{"formula": "amorphous In_1Ga_1Zn_2O_x", "xc": "r2SCAN meta-GGA", "remark": "a learned potential made the glass", "share of Zn atoms with coordination number 3 [%]": 3, "share of Zn atoms with coordination number 4 [%]": 81, "share of Zn atoms with coordination number 5 [%]": 16, "share of Zn atoms with coordination number 6 [%]": 0}